Calculated properties

Crystal, Symmetry, Functional, Result
KBeScSe3 (potassium beryllium scandium selenide), Cmcm, r²SCAN+SOC, magnitude of the valence-band spin splitting 0.00 meV; spin-splitting parameter α of the valence band 0.00 eV Å; spin splitting Δ_CB 0.00 meV; coefficient α of the linear-in-k spin splitting in the conduction band 0.00 eV Å
AuScSnS3, Pnma, r²SCAN+SOC, magnitude of the valence-band spin splitting 0.00 meV; spin-splitting parameter α of the valence band 0.00 eV Å; spin splitting Δ_CB 0.00 meV; coefficient α of the linear-in-k spin splitting in the conduction band 0.00 eV Å
MoO3 (molybdenum oxide), Pna21, r²SCAN+SOC, magnitude of the valence-band spin splitting 0.00 meV; spin splitting Δ_CB 0.00 meV
Na3BaSr2BiAs2, Amm2, r²SCAN+SOC, magnitude of the valence-band spin splitting 0.00 meV; spin-splitting parameter α of the valence band 0.06 eV Å; spin splitting Δ_CB 0.00 meV
BaSb2O4, C2/m, r²SCAN+SOC, magnitude of the valence-band spin splitting 0.00 meV; spin-splitting parameter α of the valence band 0.00 eV Å; spin splitting Δ_CB 0.00 meV; coefficient α of the linear-in-k spin splitting in the conduction band 0.00 eV Å
K4Rh3IrS8 (potassium rhodium iridium sulfide), R-3m, r²SCAN+SOC, magnitude of the valence-band spin splitting 0.00 meV; spin-splitting parameter α of the valence band 0.00 eV Å; spin splitting Δ_CB 0.00 meV; coefficient α of the linear-in-k spin splitting in the conduction band 0.00 eV Å
Ta4S9Br8, I4mm, r²SCAN+SOC, magnitude of the valence-band spin splitting 0.00 meV; spin splitting Δ_CB 6 meV; coefficient α of the linear-in-k spin splitting in the conduction band 0.07 eV Å
Al2S3, R-3c, r²SCAN+SOC, magnitude of the valence-band spin splitting 0.00 meV; spin-splitting parameter α of the valence band 0.00 eV Å; spin splitting Δ_CB 0.00 meV; coefficient α of the linear-in-k spin splitting in the conduction band 0.00 eV Å
Ac(OH)2I, P21/m, r²SCAN+SOC, magnitude of the valence-band spin splitting 0.00 meV; spin-splitting parameter α of the valence band 0.00 eV Å; spin splitting Δ_CB 0.00 meV; coefficient α of the linear-in-k spin splitting in the conduction band 0.00 eV Å
C16H16N2, P21/c, r²SCAN+SOC, magnitude of the valence-band spin splitting 0.00 meV; spin-splitting parameter α of the valence band 0.00 eV Å; spin splitting Δ_CB 0.00 meV; coefficient α of the linear-in-k spin splitting in the conduction band 0.00 eV Å
Ca2CdBiSb, Cmc21, r²SCAN+SOC, magnitude of the valence-band spin splitting 72 meV; spin-splitting parameter α of the valence band 1.9 eV Å; spin splitting Δ_CB 0.00 meV; coefficient α of the linear-in-k spin splitting in the conduction band 0.20 eV Å
PbZn4SiTeO10, Pnma, r²SCAN+SOC, magnitude of the valence-band spin splitting 0.00 meV; spin-splitting parameter α of the valence band 0.00 eV Å; spin splitting Δ_CB 0.00 meV; coefficient α of the linear-in-k spin splitting in the conduction band 0.00 eV Å
CdScO(AsO4), C2/c, r²SCAN+SOC, magnitude of the valence-band spin splitting 0.00 meV; spin-splitting parameter α of the valence band 0.00 eV Å; spin splitting Δ_CB 0.00 meV; coefficient α of the linear-in-k spin splitting in the conduction band 0.00 eV Å
CsRbAgSb (cesium rubidium silver antimonide), Ama2, r²SCAN+SOC, magnitude of the valence-band spin splitting 25 meV; spin-splitting parameter α of the valence band 0.15 eV Å; spin splitting Δ_CB 0.00 meV; coefficient α of the linear-in-k spin splitting in the conduction band 0.08 eV Å
PbInBrF2, P21/m, r²SCAN+SOC, magnitude of the valence-band spin splitting 0.00 meV; spin-splitting parameter α of the valence band 0.00 eV Å; spin splitting Δ_CB 0.00 meV; coefficient α of the linear-in-k spin splitting in the conduction band 0.00 eV Å
KAg2SbBr6, R3, r²SCAN+SOC, magnitude of the valence-band spin splitting 8 meV; spin-splitting parameter α of the valence band 0.08 eV Å; spin splitting Δ_CB 49 meV; coefficient α of the linear-in-k spin splitting in the conduction band 0.45 eV Å